Simulation summary

At the r²SCAN level, Ru in Fm-3m, no. 225 ([110] tensile deformation with full transverse and shear relaxation) shows an elastic strain energy per atom under a tensile strain of 1% of 2.0 meV/atom and an elastic strain energy per atom under a tensile strain of 2.5% of 12.3 meV/atom.
According to r²SCAN, an ordered alloy formed by replacing 1 out of every 16 Mo atoms with Hf in Mo in Im-3m, no. 229 (neutral Mo15Hf supercell, space group Pm-3m, uniaxial tension along [100], transverse stresses relaxed) has an elastic strain energy per atom under a tensile strain of 13.4% of 240.5 meV/atom, an elastic strain energy per atom under a tensile strain of 15% of 284.6 meV/atom and an elastic strain energy per atom under a tensile strain of 17.5% of 349.5 meV/atom.
According to r²SCAN, BN in P63mc (wurtzite structure, in tension along [0001], other stresses relaxed) has an elastic strain energy per atom under a tensile strain of 1% of 1.8 meV/atom, an elastic strain energy per atom under a tensile strain of 2.5% of 11.2 meV/atom, an elastic strain energy per atom under a tensile strain of 5% of 41.5 meV/atom, an elastic strain energy per atom under a tensile strain of 7.5% of 85.0 meV/atom, an elastic strain energy per atom under a tensile strain of 8.8% of 109.4 meV/atom and an elastic strain energy per atom under a tensile strain of 10% of 133.8 meV/atom.
According to r²SCAN, BAs in F-43m, no. 216 (strained along the (100) plane normal, no lateral cell relaxation) has an elastic strain energy per atom under a tensile strain of 18% of 338.5 meV/atom, an elastic strain energy per atom under a tensile strain of 21% of 446.8 meV/atom, an elastic strain energy per atom under a tensile strain of 24% of 565.1 meV/atom, an elastic strain energy per atom under a tensile strain of 27% of 690.6 meV/atom, an elastic strain energy per atom under a tensile strain of 30% of 820.5 meV/atom and an elastic strain energy per atom under a tensile strain of 33% of 952.5 meV/atom.